Crystal & System & Functional & Remark & Result \\
\hline
non-crystalline Ga-Zn oxide of metal composition Ga:Zn = 5:1 & O atom (bonded to 3 Ga; 3.30 Å from the defect) at an O vacancy holding two H (charge +2; as one H on metal and a hydroxyl; the missing O was bonded to 3 Ga; nearest metals Ga at 1.8 Å, Ga at 1.8 Å, Ga at 2.5 Å, Ga at 3.3 Å and Ga at 3.4 Å) & LAK on r²SCAN geometries & such values missed their lab check; a learned potential made the glass & C_Q (e²qQ/h) of ¹⁷O 6.13 MHz \\
amorphous In-Ga-Zn-O (In:Ga:Zn = 1:4:1) & O atom (bonded to 1 In and 2 Ga at 1.84 to 2.23 Å), undefected host, quenched structure no. 4 & r2SCAN & such values missed their lab check; a learned potential made the glass & C_Q (e²qQ/h) of ¹⁷O 5.12 MHz; asymmetry parameter of the nuclear quadrupole interaction 0.04 \\
amorphous In-Ga-Zn-O (In:Ga:Zn = 3:2:1) & O atom (bonded to 1 In and 2 Ga at 1.89 to 2.14 Å), undefected host, quenched structure no. 3 & HSE06 on r²SCAN geometries & such values missed their lab check; a learned potential made the glass & C_Q (e²qQ/h) of ¹⁷O 4.45 MHz \\
amorphous In-Ga-Zn-O (In:Ga:Zn = 2:1:3) & O atom (bonded to 2 In and 2 Zn; 3.13 Å from the defect) at interstitial H (charge +1; as a hydroxyl; nearest metals In at 2.5 Å, In at 2.6 Å, Ga at 2.6 Å, Zn at 2.7 Å and In at 2.7 Å) & LAK on r²SCAN geometries & such values missed their lab check; a learned potential made the glass & C_Q (e²qQ/h) of ¹⁷O 2.99 MHz \\
non-crystalline In-Ga oxide of metal composition In:Ga = 3:1 & O atom (bonded to 3 In and 1 Ga; 3.83 Å from the defect) at interstitial H (charge +1; as a hydroxyl; nearest metals In at 2.4 Å, In at 2.6 Å, Ga at 2.8 Å, In at 2.8 Å and In at 3.0 Å) & r2SCAN & such values missed their lab check; a learned potential made the glass; includes a lasting rearrangement of the glass & C_Q (e²qQ/h) of ¹⁷O 3.07 MHz; asymmetry parameter of the nuclear quadrupole interaction 0.48 \\
non-crystalline Ga-Zn oxide of metal composition Ga:Zn = 1:1 & O atom (bonded to 3 Zn; 3.30 Å from the defect) at an O vacancy holding two H (charge +2; as one H on metal and a hydroxyl; the missing O was bonded to 1 Ga and 2 Zn; nearest metals Ga at 1.7 Å, Zn at 2.1 Å, Zn at 2.1 Å, Zn at 2.9 Å and Zn at 3.8 Å) & r2SCAN & such values missed their lab check; a learned potential made the glass & C_Q (e²qQ/h) of ¹⁷O 5.64 MHz; asymmetry parameter of the nuclear quadrupole interaction 0.52 \\
non-crystalline Ga-Zn oxide of metal composition Ga:Zn = 1:5 & O atom (bonded to 4 Zn at 1.95 to 2.01 Å), undefected host, quenched structure no. 3 & HSE06 on r²SCAN geometries & such values missed their lab check; a learned potential made the glass & C_Q (e²qQ/h) of ¹⁷O -2.66 MHz \\
amorphous In-Ga oxide (In:Ga = 1:5) & O atom (bonded to 3 Ga; 2.65 Å from the defect) at interstitial H (charge -1; as H on metal; nearest metals Ga at 1.5 Å, Ga at 3.0 Å, Ga at 3.0 Å, Ga at 3.2 Å and Ga at 3.3 Å) & LAK on r²SCAN geometries & such values missed their lab check; a learned potential made the glass; usually not the lowest form at this charge & C_Q (e²qQ/h) of ¹⁷O 5.38 MHz \\
non-crystalline InGaZnO$_{4}$ & O atom (bonded to 3 In and 1 Zn; to 4 In without the defect; 3.22 Å from the defect) at an O vacancy (charge +2; the missing O was bonded to 1 In and 2 Zn; nearest metals Zn at 2.0 Å, In at 2.2 Å, Zn at 2.4 Å, Ga at 2.7 Å and Ga at 2.7 Å) & LAK on r²SCAN geometries & such values missed their lab check; a learned potential made the glass & C_Q (e²qQ/h) of ¹⁷O 3.34 MHz \\
amorphous In-Ga-Zn-O (In:Ga:Zn = 1:2:1) & O atom (bonded to 2 Ga and 2 Zn; 3.97 Å from the defect) at an O vacancy holding two H (charge 0; as two H on metals; the missing O was bonded to 1 In, 1 Ga and 1 Zn; nearest metals Zn at 1.8 Å, Ga at 2.1 Å, In at 2.6 Å, Ga at 3.1 Å and Ga at 3.2 Å) & r2SCAN & such values missed their lab check; a learned potential made the glass & C_Q (e²qQ/h) of ¹⁷O 3.94 MHz; asymmetry parameter of the nuclear quadrupole interaction 0.23 \\
amorphous In-Ga-Zn-O (In:Ga:Zn = 2:3:1) & O atom (bonded to 3 In and 1 Zn; 3.14 Å from the defect) at an O vacancy (charge +2; the missing O was bonded to 1 In and 2 Ga; nearest metals Ga at 2.4 Å, In at 2.5 Å, Ga at 3.4 Å, In at 3.4 Å and Ga at 3.4 Å) & LAK on r²SCAN geometries & such values missed their lab check; a learned potential made the glass; includes a lasting rearrangement of the glass & C_Q (e²qQ/h) of ¹⁷O -2.89 MHz \\
amorphous In-Ga-Zn-O (In:Ga:Zn = 5:1:6) & O atom (bonded to 2 In and 2 Zn at 2.02 to 2.13 Å), undefected host, quenched structure no. 7 & HSE06 on r²SCAN geometries & such values missed their lab check; a learned potential made the glass & C_Q (e²qQ/h) of ¹⁷O 3.22 MHz \\
non-crystalline In-Ga oxide of metal composition In:Ga = 1:1 & O atom (bonded to 2 In and 2 Ga at 1.89 to 2.22 Å), undefected host, quenched structure no. 7 & HSE06 on r²SCAN geometries & such values missed their lab check; a learned potential made the glass & C_Q (e²qQ/h) of ¹⁷O -1.82 MHz \\
amorphous In-Ga-Zn-O (In:Ga:Zn = 1:3:6) & O atom (bonded to 4 Zn; 3.19 Å from the defect) at interstitial H (charge +1; as a hydroxyl; nearest metals Ga at 2.4 Å, Zn at 2.6 Å, Zn at 2.6 Å, Ga at 2.8 Å and Zn at 3.1 Å) & LAK on r²SCAN geometries & such values missed their lab check; a learned potential made the glass; the sign means little, as η is near 1 & C_Q (e²qQ/h) of ¹⁷O -1.78 MHz \\
non-crystalline In-Ga oxide of metal composition In:Ga = 2:1 & O atom (bonded to 3 In; 2.95 Å from the defect) at an O vacancy (charge +2; the missing O was bonded to 2 In and 1 Ga; nearest metals Ga at 2.1 Å, In at 2.3 Å, In at 2.4 Å, In at 3.4 Å and In at 3.6 Å) & HSE06 on r²SCAN geometries & such values missed their lab check; a learned potential made the glass & C_Q (e²qQ/h) of ¹⁷O 6.27 MHz \\
amorphous In-Ga-Zn-O (In:Ga:Zn = 1:1:2) & O atom (bonded to 2 In and 1 Ga at 1.81 to 2.12 Å), undefected host, quenched structure no. 8 & r2SCAN & such values missed their lab check; a learned potential made the glass & C_Q (e²qQ/h) of ¹⁷O 4.96 MHz; asymmetry parameter of the nuclear quadrupole interaction 0.42 \\
amorphous Ga-Zn oxide (Ga:Zn = 2:1) & O atom (bonded to 2 Ga; 3.20 Å from the defect) at an O vacancy holding one H (charge +1; as H on metal; the missing O was bonded to 3 Ga; nearest metals Ga at 1.8 Å, Ga at 1.9 Å, Ga at 2.9 Å, Ga at 3.5 Å and Zn at 3.5 Å) & HSE06 on r²SCAN geometries & such values missed their lab check; a learned potential made the glass & C_Q (e²qQ/h) of ¹⁷O 5.15 MHz \\
non-crystalline In-Zn oxide of metal composition In:Zn = 2:1 & O atom (bonded to 1 In and 3 Zn at 1.93 to 2.15 Å), undefected host, quenched structure no. 3 & r2SCAN & such values missed their lab check; a learned potential made the glass & C_Q (e²qQ/h) of ¹⁷O -1.49 MHz; asymmetry parameter of the nuclear quadrupole interaction 0.22 \\
non-crystalline Ga-Zn oxide of metal composition Ga:Zn = 1:2 & O atom (bonded to 4 Zn; 3.00 Å from the defect) at interstitial H (charge +1; as a hydroxyl; nearest metals Zn at 2.2 Å, Ga at 2.5 Å, Zn at 2.5 Å, Zn at 2.9 Å and Ga at 3.0 Å) & LAK on r²SCAN geometries & such values missed their lab check; a learned potential made the glass & C_Q (e²qQ/h) of ¹⁷O -1.96 MHz \\
amorphous In-Ga-Zn oxide (In:Ga:Zn = 2:1:2) & O atom (bonded to 2 In and 1 Ga; 3.25 Å from the defect) at an O vacancy with one H 3.5 Å away (charge -1; as H on metal; the missing O was bonded to 1 In, 1 Ga and 1 Zn; the metals nearest to the vacant site are Zn at 1.7 Å, In at 1.9 Å, In at 2.4 Å, Zn at 3.3 Å and In at 3.4 Å) & r2SCAN & such values missed their lab check; a learned potential made the glass; it may ionize in a larger cell; metals trap two of the electrons, and in HSE06 such forms are almost never as stable as charge +1 & C_Q (e²qQ/h) of ¹⁷O 4.82 MHz; asymmetry parameter of the nuclear quadrupole interaction 0.83 \\
non-crystalline In-Zn oxide of metal composition In:Zn = 1:3 & O atom (bonded to 1 In and 3 Zn at 1.95 to 2.12 Å) (the higher in coupling of 2 such), undefected host, quenched structure no. 6 & r2SCAN & such values missed their lab check; a learned potential made the glass & C_Q (e²qQ/h) of ¹⁷O 3.08 MHz; asymmetry parameter of the nuclear quadrupole interaction 0.41 \\
amorphous In-Ga-Zn-O (In:Ga:Zn = 5:1:3) & O atom (bonded to 3 In; 3.23 Å from the defect) at an O vacancy with one H 2.4 Å away (charge -1; as H on metal; the missing O was bonded to 2 In, 1 Ga and 1 Zn; the metals nearest to the vacant site are In at 1.5 Å, In at 1.8 Å, Zn at 2.6 Å, Ga at 2.9 Å and Zn at 3.7 Å) & r2SCAN & such values missed their lab check; a learned potential made the glass; it may ionize in a larger cell; metals trap two of the electrons, and in HSE06 such forms are almost never as stable as charge +1 & C_Q (e²qQ/h) of ¹⁷O 4.99 MHz; asymmetry parameter of the nuclear quadrupole interaction 0.27 \\
amorphous In-Ga-Zn-O (In:Ga:Zn = 1:3:2) & O atom (bonded to 2 In and 1 Ga; 2.82 Å from the defect) at an O vacancy holding one H (charge +1; as H on metal; the missing O was bonded to 2 In, 1 Ga and 1 Zn; nearest metals In at 2.0 Å, Zn at 2.1 Å, In at 2.4 Å, Ga at 3.0 Å and Ga at 3.3 Å) & LAK on r²SCAN geometries & such values missed their lab check; a learned potential made the glass & C_Q (e²qQ/h) of ¹⁷O 4.80 MHz \\
amorphous In2O3 & O atom (bonded to 3 In; 2.18 Å from the defect) at interstitial H (charge -1; as a hydroxyl; nearest metals In at 2.6 Å, In at 2.7 Å, In at 2.7 Å, In at 2.9 Å and In at 3.5 Å) & LAK on r²SCAN geometries & such values missed their lab check; a learned potential made the glass; it may ionize in a larger cell; metals trap two of the electrons, and in HSE06 such forms are almost never as stable as charge +1; includes a lasting rearrangement of the glass & C_Q (e²qQ/h) of ¹⁷O 4.09 MHz \\